First-principles data

trigonal Hf3Se4Te2 (space group P-3m1) by rev-vdW-DF2 -> formation energy -1.16 eV atom⁻¹
LiNbO3-type ZnTiO3 (space group R3c) by PBEsol -> formation energy -2.46 eV atom⁻¹ [measured: ZnTiO3 (R-3): formation enthalpy = -309.1 kcal/mol, or -2.681 eV/atom (298 K)]